Within DFT-r2SCAN, NbMn4Al (F-43m) is found to have a shear modulus of 83.7 GPa, an elastic modulus of 202 GPa, a Poisson's ratio of 0.21, a mass density of 6.99 g/cm3, a bulk modulus (K) of 115 GPa and an A^U of 0.07. Within DFT-r2SCAN, tetragonal ZrCu2Al5 (I4/mmm, tetragonal) is found to have a ⟨V_Bader⟩(Zr) of 16.6 Å3, a ⟨V_Bader⟩(Cu) of 19.0 Å3 and a ⟨V_Bader⟩(Al) of 13.1 Å3.